Task: estimate the r²SCAN result for the Σ9 (221)[1-10] symmetric tilt grain boundary in fcc Au (pulled along its normal at 0 K with the lateral lattice held, 76-site bicrystal 5.8 Å across at its narrowest with boundaries 13 Å apart, 450 eV cutoff, strain counted from the clean bicrystal's length).
Answer: distance between the Au-Au neighbours that the load stretches most (at 0% strain) 3.01 Å, radius of the largest void, to the nearest nucleus (at 0% strain) 2.2 Å, radius of the largest void, to the nearest nucleus (at 18% strain) 2.7 Å and largest lateral slip between neighbouring atoms (at 18% strain) 1.7 Å